| crystal | symmetry | system | functional | remark | spin-up minus spin-down p occupation in the atom's PAW sphere [electrons] |
|---|---|---|---|---|---|
| corundum (Al2O3) | - | complex formed by a Zn-on-Al substitution and a Zn-on-Al substitution (ZnAl–ZnAl), charge +1, spin 3/2, about C1 symmetry, nucleus: O with 3 Al at 1.89 to 1.98 Å and 1 Zn at 2.09 Å, 2.57 Å from the atom with the most spin | HSE06 hybrid DFT | the ground state is unsure | 0.264 |
| monoclinic HfO2 | P21/c | S on O's site next to interstitial Cu, charge 0, spin 1/2, on the O site with 3 Hf at a mean 2.08 Å, about C1 symmetry, nucleus: O with 1 Cu at 1.98 Å and 3 Hf at 2.10 to 2.18 Å, 1.98 Å from the atom with the most spin | HSE06 hybrid DFT | this charge is never the stable one | 0.042 |
| monoclinic ZrO2 | - | complex formed by a Hf-on-Zr substitution and a Nb-on-Zr substitution (HfZr–NbZr), charge -1, spin 1, about C1 symmetry, nucleus: O with 2 Zr at 2.01 to 2.09 Å and 1 Nb at 2.14 Å, 2.14 Å from the atom with the most spin | HSE06 hybrid DFT | - | 0.008 |